compound; system; theory; remark; result
amorphous indium-gallium oxide (1:1 In:Ga); "O atom (bonded to 2 In and 1 Ga; 2.86 Å from the defect) at interstitial H (charge -1; as H on metal; nearest metals In at 1.7 Å, In at 2.0 Å, Ga at 3.2 Å, Ga at 3.5 Å and In at 3.5 Å)"; LAK on r2SCAN geometries; "such values missed their lab check; a learned potential made the glass; usually not the lowest form at this charge; includes a lasting rearrangement of the glass"; C_Q(¹⁷O) 4.45 MHz
amorphous In-Ga-Zn oxide (In:Ga:Zn = 3:1:2); O atom (bonded to 2 In and 2 Zn at 1.96 to 2.14 Å), defect-free, quenched sample 5; LAK on r2SCAN geometries; "such values missed their lab check; a learned potential made the glass"; C_Q(¹⁷O) -2.13 MHz
amorphous multicomponent oxide with In, Ga and Zn cations in a mole ratio of 2:1:2; "O atom (bonded to 2 Ga and 1 Zn; 3.02 Å from the defect) at an O vacancy holding two H (charge 0; as two H on metals; the missing O was bonded to 1 In, 1 Ga and 2 Zn; nearest metals Zn at 2.0 Å, Zn at 2.0 Å, Ga at 2.5 Å, In at 2.8 Å and Zn at 3.1 Å)"; r2SCAN meta-GGA; "such values missed their lab check; a learned potential made the glass; includes a lasting rearrangement of the glass"; "C_Q(¹⁷O) 5.80 MHz; asymmetry parameter of the nuclear quadrupole interaction 0.37"
amorphous InGaZnO4 of low density (5.24 g/cm³); O atom (bonded to 1 In and 2 Ga at 1.85 to 2.24 Å), defect-free, quenched sample 7; HSE06 on r2SCAN geometries; "such values missed their lab check; a learned potential made the glass"; C_Q(¹⁷O) 5.22 MHz
amorphous multicomponent oxide with In, Ga and Zn cations in a mole ratio of 4:2:3; "O atom (bonded to 2 In and 2 Zn; 3.64 Å from the defect) at interstitial H (charge +1; as a hydroxyl; nearest metals Zn at 2.5 Å, In at 2.6 Å, Ga at 2.6 Å, In at 3.3 Å and Ga at 3.4 Å)"; r2SCAN meta-GGA; "such values missed their lab check; a learned potential made the glass; includes a lasting rearrangement of the glass"; "C_Q(¹⁷O) -2.60 MHz; asymmetry parameter of the nuclear quadrupole interaction 0.08"
amorphous In-Zn oxide (In:Zn = 1:5); "O atom (bonded to 1 In and 2 Zn; 3.24 Å from the defect) at an O vacancy holding one H (charge -1; as H on metal; the missing O was bonded to 3 In; nearest metals In at 2.1 Å, In at 2.1 Å, In at 2.3 Å, In at 3.5 Å and Zn at 3.5 Å)"; HSE06 on r2SCAN geometries; "such values missed their lab check; a learned potential made the glass; it may ionize in a larger cell; metals trap two of the electrons, and in HSE06 such forms are almost never as stable as charge +1"; C_Q(¹⁷O) 4.05 MHz
amorphous In-Ga-Zn oxide (In:Ga:Zn = 3:1:1); "O atom (bonded to 4 In; 2.82 Å from the defect) at an O vacancy (charge 0; the missing O was bonded to 3 In; nearest metals In at 1.9 Å, In at 1.9 Å, In at 2.0 Å, Ga at 3.5 Å and In at 3.8 Å)"; HSE06 on r2SCAN geometries; "such values missed their lab check; a learned potential made the glass"; C_Q(¹⁷O) -3.18 MHz
amorphous Ga-Zn oxide (Ga:Zn = 1:2); "O atom (bonded to 2 Ga and 1 Zn; 3.17 Å from the defect) at interstitial H (charge +1; as a hydroxyl; nearest metals Zn at 2.3 Å, Zn at 2.4 Å, Ga at 2.5 Å, Zn at 2.5 Å and Zn at 2.6 Å)"; LAK on r2SCAN geometries; "such values missed their lab check; a learned potential made the glass"; C_Q(¹⁷O) 5.42 MHz